Calculated properties

| Formula | Space group | System | Functional | Remark | Surface energy per unit area [J m-2] |
|---|---|---|---|---|---|
| Ti4C3N | R-3m | (11-20) surface, 7.6 Å thick | r2SCAN | doubtful: it includes the strain energy of another functional's geometry | 3.70 |